First-principles data

According to r2SCAN+rVV10, a free-standing (011) film of 8 cation layers cut from non-polar orthorhombic (Pbcn) Hf0.5Zr0.5O2 (indexed on a 4.9 × 5.7 × 5.2 Å cell, Hf and Zr in alternate planes, with 2 H2O taken up on each face per 38 Å² cell) (remark: not checked against measurements; it may have no barrier to the lower form; only metastable) has an energy relative to the bulk monoclinic (P21/c) phase and free H2O at 0 K of 262.8 meV per cation and an energy above the lowest structure found for this film of 64 meV per cation.